## pyridine adsorbed on fluorinated hexagonal La2O3(0001), with 15.0 F per nm², molecular adsorbate, areal density 0.83 nm⁻²
r2SCAN+rVV10 results
remark: one of several forms of this termination; the surface is metastable, as it has a lower form
shortest bond from adsorbate N to surface La: 2.65 angstrom

## 4H-silicon carbide, substitutional Ta impurity at the Si site (Ta_Si), 4H polytype, charge -1, spin 1, on the quasi-cubic site of Si, about C3v symmetry, nucleus: Ta with 5 C at 2.07 to 2.77 Å, part of the defect and with the most spin
DFT-HSE06 results
remark: transition-metal guests' couplings missed their lab check; the orbital term is left out, and may be large; the isotropic part lacks core polarization; in a test radical the isotropic part was over 25% off the all-electron value
A_dip(¹⁸¹Ta) (A∥ = A_iso + 2A_dip): 14.3 MHz

## aluminum nitride [No. 186], Se on N's site at the threading mixed (a+c) dislocation, b = (1/3)⟨11-23⟩, u = [0001], gliding on (1-100), lowest-energy core of those found, linear defect density 1/(10.0 Å)
HSE06 on r2SCAN geometries results
remark: not checked against measurements
stable q (core site, EF − EV = Eg/2): 0.00 e
stable q (bulk site, EF − EV = Eg/2): 1 e
ε(+2/+1) − E_VBM,bulk at the core: 1.39 eV
ε(+1/0) − E_VBM,bulk at the core: 2.60 eV
ε(0/-1) − E_VBM,bulk at the core: 3.20 eV
bulk defect level (+1/0) above Ev: 5.23 eV

## silicon nitride [No. 159], α-Si3N4-type, shear plane (11-20), shear direction [0001], stress-free in all other components
DFT-PBEsol results
remark: the indices depend on the axes' setting, which may be turned 180° about c from the usual one
shear component of the Cauchy stress at an imposed shear strain of 1.4%: 1.70 GPa
shear component of the Cauchy stress at an imposed shear strain of 3.5%: 4.27 GPa
shear component of the Cauchy stress at an imposed shear strain of 7%: 8.52 GPa
shear component of the Cauchy stress at an imposed shear strain of 10.5%: 12.7 GPa
shear component of the Cauchy stress at an imposed shear strain of 14%: 16.7 GPa
shear component of the Cauchy stress at an imposed shear strain of 17.5%: 20.4 GPa

## HCOOH(ads) → CHOH(ads) + O(ads) on Ru(0001) with 1.3 nm⁻² of preadsorbed 1,5-cyclooctadiene, 1.59 nm² cell, cod: 1,5-cyclooctadiene
harmonic transition-state theory on r2SCAN+rVV10//rev-vdW-DF2 results
remark: the same calculation in rev-vdW-DF2 missed its lab check on clean surfaces' barriers; an adsorbed state may be short-lived
log10 of the reverse rate constant in s⁻¹ at 300 °C, per site at unit coverages: 2.1

## an extra Ir atom in amorphous SiOₓ with x = 1.5, charge +2, Fermi level at mid-gap, mean over cells' lowest sites
DFT-r2SCAN results
remark: not checked against measurements; the glass is a bond-switching model; the glass settled further in some cells
heat of solution relative to bulk Ir: 4.17 eV
E_sol vs. isolated Ir atom: -2.93 eV

## O vacancy near the amorphous Y2O3/amorphous SiO2 interface, a-SiO2 side, 0.2 Å from interface 1, local coordination 2 Si + 1 Y
DFT-HSE06 results
remark: one site in one model; not converged with the cell's size; this method missed its lab check
defect effective U parameter centered on charge state +1: -1.52 eV

## polar orthorhombic (Pca21) Hf0.5Zr0.5O2 with Sn on 6.25% of the cation sites, (111) film at +2% biaxial strain, one quasi-random Hf15Zr15Sn2O64 cell, single domain, axis 1 the long one and 3 along the polarization as counted from fluorite
r2SCAN+rVV10 results
remark: not checked against measurements
effective piezoelectric coefficient d33,f of a clamped film along the film normal: -2.10 pm/V

## clean rutile TiO2(110), ordered monolayer of the carboxylic acid C9H18O2 (R-COOH → RCOO* + H*, R = octyl, H* on a surface anion), molecules packed at 5.23 per nm², 2 to a cell
rev-vdW-DF2 results
remark: sensitive to the slab's thickness; not every molecule is bonded to the surface; protons moved, so the layer isn't quite the equation's product
total number of gauche linkages in the tails: 0 per cell
average number of bonds anchoring the adsorbate to the surface: 1 per molecule
average O–Ti bond length (molecule–surface): 2.06 angstrom

## the first transition state in the aqueous cleavage of the Si-N bond of SiF2-NH in the ring SiF2NH(SiH2NH) (a cluster model of silicon nitride) by HF with H3O⁺, 3 further explicit waters, etchant at 1 mol/L, its parts already together, associative path; at this point: Si-F forms and H transfer
ωB97M-V/SMD//B3LYP-D4 results
bond order (Wiberg) of the Si–N linkage to the departing fragment: 0.81
intrinsic atomic orbital partial charge on the central silicon atom: 1.98 e
net atomic charge of the leaving N from IAO population analysis: -1.20 e
Wiberg index of the developing Si···F bond: 0.13

## Ga-Zn-O in the amorphous phase (Ga:Zn at. ratio 1:5), O atom (bonded to 1 Ga and 3 Zn; 3.74 Å from the defect) at interstitial H (charge -1; as a hydroxyl; nearest metals Zn at 2.4 Å, Zn at 2.5 Å, Zn at 2.5 Å, Zn at 2.6 Å and Ga at 2.8 Å)
HSE06 on r2SCAN geometries results
remark: such values missed their lab check; a learned potential made the glass; metals trap two of the electrons, and in HSE06 such forms are almost never as stable as charge +1; includes a lasting rearrangement of the glass
¹⁷O quadrupolar coupling constant C_Q: -1.98 MHz

## Sc2O3 in non-crystalline form, one triplet O2 molecule, most stable site in a single supercell, center 1.09 Å from the nearest unperturbed host atom, shortest guest–host distance d(O–Sc) = 2.15 Å, static
r2SCAN+rVV10 results
remark: a learned potential made the glass; bonds of the glass change; the search can miss sites where the gas takes an electron or reacts; the gas is partly an ion, which semilocal DFT favours; some of the gas's spin passes to the glass
net charge of the molecule from Bader analysis: -0.86 e
guest-to-free-molecule spin moment ratio: 0.46
length of the intramolecular bond (r_intra): 1.347 angstrom
greatest distance moved by any atom of the glass: 1.41 angstrom
glass strain energy: 2.96 eV

## nitrogen on the oxygen site near the interface of a-Al2O3 on a-InGaZn4O7, within non-crystalline InGaZn4O7, 6.4 Å from interface no. 1
DFT-HSE06 results
remark: one site in one model; a metastable level; includes a wider rearrangement of the stack; this method missed its lab check
+4/+3 trap level above the valence band edge of amorphous InGaZn4O7: 1.19 eV

## non-crystalline Al2O3 layer over a non-crystalline InGaZnO4 underlayer, O atom (bonded to 2 Zn at 1.97 to 2.05 Å and 2 In at 2.15 to 2.30 Å; 2.7 Å from the defect's centre; 6.9 Å into the amorphous InGaZnO4 from the interface) at an O vacancy with added F (charge +1; 6.0 Å into the amorphous InGaZnO4 from the interface) in a stack
PBEsol ΔSCF on HSE06 geometries results
remark: atoms' shifts narrowly missed their lab check; one small model of the interface; includes a wider rearrangement of the stack
ΔBE(O 1s) vs. the interior mean of defect-free amorphous InGaZnO4: 0.16 eV
oxygen 1s chemical shift excluding final-state screening, referred to the average photoemission line inside the amorphous InGaZnO4 film without the defect: 0.28 eV
O 1s final-state shift, referenced to the mean peak position in the interior of the pristine amorphous InGaZnO4: -0.12 eV

## Ta-site Zn in amorphous TaB2, site average
DFT-r2SCAN results
remark: a learned potential made the glass
net atomic charge of Zn from Bader analysis: 0.59 e
volume enclosed by the zero-flux surfaces around Zn: 10.6 Å³
on-site magnetic moment of Zn: 0 Bohr magnetons
d_min(Zn–X), X = any neighbouring atom: 2.17 angstrom

## second TS of hydrolytic Ge–Si bond scission by H2O in aqueous Ge(SiH3)(OH)F-SiH3 (a molecular model of SiGe), 3 further explicit waters, in pure water, associative path; at this point: Ge-Si breaks
B3LYP-D4/C-PCM results
germanium–silicon separation along the bond to the leaving group: 3.641 angstrom
magnitude of the imaginary frequency ν‡: 45 1/cm

## additional F atom in a-Hf41Si11N48, in one cell, at the highest saddle of the easiest endless path, with nearby atoms Hf 2.12, Hf 2.12, Hf 2.20, N 2.40 Å away, without zero-point energy
RPBE on rescaled r2SCAN geometries results
remark: not checked against measurements; for H in metallic glasses such barriers are mostly above the measured ones; a learned potential made the glass
overall activation barrier per atom for permeation from F2 in the gas phase: -2.24 eV

## polar o-HfO2 with 6.25% of the cations replaced by Y and 1.56% of the O sites left vacant as compensation, film orientation (111), biaxial strain -1%, one Hf30Y2O63 SQS, switching path: uniform, polar ↔ spacer layer swap
HSE06 on r2SCAN+rVV10 geometries results
calculated band gap (at the transition state): 5.37 eV

## a P vacancy near the interface of Al2O3 on In-terminated InP(001), 2.0 Å into the InP from interface 1, the upper cation-terminated (001) face of InP against Al2O3, at a site bonded to 4 In
DFT-HSE06 results
remark: one site in one model; includes a wider rearrangement of the stack; a charge may be bound only by the small cell; this method missed its lab check
+1/0 CTL relative to the InP VBM: 1.20 eV
depth of the (+1/0) level below the InP conduction band minimum: 0.12 eV
+1/0 trap level above the valence band edge of amorphous Al2O3: 2.93 eV
conduction band minimum of amorphous Al2O3 minus the (+1/0) charge transition level: 2.50 eV

## AlAs (F-43m) with S on 6.25% of the As sites (1.4×10²¹ cm⁻³), periodic array of neutral dopants, at the undoped r2SCAN lattice, no spin-orbit coupling
LAK on r2SCAN geometries results
remark: not checked against measurements
EF − EC (rigid-band approximation, undoped host at the same electron concentration): 0.445 eV
D(EF) for rigid bands of the pure host at matched electron density: 5.6e+21 per eV per cm³

## InSb (F-43m) with Be on 3.12% of the In sites (4.5×10²⁰ cm⁻³), periodic array of neutral dopants, at the undoped r2SCAN+rVV10 lattice, no spin-orbit coupling
LAK on r2SCAN geometries results
remark: the same calculation in HSE06 missed its lab check
calculated doping-induced band gap change between the host-like band edges: 0.014 eV

## heavily Te-doped GaAlAs2 (P-4m2) with 1.56% substitution on the As sublattice (3.4×10²⁰ cm⁻³), long-range-ordered alloy, regularly spaced neutral dopants, constrained to the pristine r2SCAN cell, no SO coupling
TASK on r2SCAN geometries results
remark: not checked against measurements
host-core-aligned shift of the valence band maximum (VBM) with doping: -0.023 eV
VBM spectral weight: 99 %
proportion of the VBM wavefunction residing on Te: 1.0 %
conduction-band shift ΔEc relative to the undoped crystal, aligned at the host cores: -0.030 eV
remaining spectral weight at the bottom of the conduction band: 99 %
proportion of the CBM wavefunction residing on Te: 1.0 %

## cassiterite (stannic oxide), complex of a substitutional Ga impurity at the Sn site and a substitutional Ga impurity at the Sn site (Ga_Sn–Ga_Sn), charge -1, spin 1/2, about Cs symmetry, nucleus: Sn with 6 O at 2.06 to 2.09 Å, 4.76 Å from the atom with the most spin, mean of 2 alike
DD-PBE0 on HSE06 geometries results
local spin population from Voronoi analysis: 0.000 electrons

## α-quartz SiO2 [P3221], B on Si's site next to interstitial Na, charge -1, spin 1/2, about C1 symmetry
DFT-HSE06 results
remark: this charge is never the stable one
total spin population on the B atoms: 0.00 electrons
total spin population on the Na atoms: 0.00 electrons
total spin population on the O atoms: 0.46 electrons
total spin population on the Si atoms: 0.54 electrons